| Compound | Space group | experiment | Theory | ε(0) |
|---|---|---|---|---|
| LaOI | #129 | - | r2SCAN | 12 |
| Na$_{2}$CdSe$_{2}$ | #156 | - | r2SCAN+rVV10 | 11 |
| β-Li2SO4 | P21/c | - | r2SCAN | 4 |
| monoclinic ZrF$_{4}$ | - | - | r2SCAN | 13 |
| YSbF$_{6}$ | #6 | - | r2SCAN | 29 |
| PbBr$_{2}$ | #225 | PbBr2 (Pnma): static permittivity 43.7 (radio-frequency, at wavelength 130.4 (unit not stated)) | r2SCAN+rVV10 | 33 |
| AlB$_{5}$P$_{6}$O$_{24}$ | #81 | - | r2SCAN+rVV10 | 4 |
| LaTeBr | #59 | - | r2SCAN+D4 | 12 |
| Na3CoH6 | R-3 | - | r2SCAN | 9 |
| BaSnF6 | R-3 | - | r2SCAN | 9 |
| Li2ZnCl4 | I-42m | - | r2SCAN | 4 |
| Na3Mg(CO3)2Cl | Fd-3 | - | r2SCAN | 6 |
| ScOCl | Pmmn | - | r2SCAN+D4 | 9 |
| GeSi2C3 | Cmc21 | - | r2SCAN | 10 |
| corundum-type Mg$_{4}$Nb$_{2}$O$_{9}$ | - | static permittivity 11 (corundum structure, microwave range) | r2SCAN | 13 |
| alpha-MgSO$_{4}$ | - | MgSO4 (phase not stated): static permittivity 8.2 (298 K) | r2SCAN | 6 |